Simulation summary

When a surface Ru atom (bonded to 6 Al and 4 Ru, and to Cl of the adsorbate; level with the adsorbate-free surface's top heavy atom; one of 4 alike) beside reacted PCl3 (split into P (on Al and Ru) and 3 × Cl (on Al and Ru)) on clean RuAl(110) (at a coverage of 1.00/nm²) is calculated with PBEsol ΔSCF on r2SCAN+rVV10 geometries (remark: its lab check passed, but had no case like this; other products may be lower), the Ru 3d5/2 chemical shift referenced to the substrate's own Ru 3d5/2 line is 0.00 eV.